compound, symmetry, case, theory, result
hexagonal Hf6CoAl2, P-62m, -, r2SCAN, shear modulus 70 GPa; Young's modulus 177 GPa
Rh2InTe, P21/c, (100) surface, r2SCAN, work function 4.90 eV
triclinic Ti7MoO8(SO4)8, P1, -, r2SCAN, energy of formation -2.15 eV per atom
tetragonal ZnMn2F6, P42/mnm, -, r2SCAN+U, density 4.23 g/cm³; energy above competing phases 3 meV/atom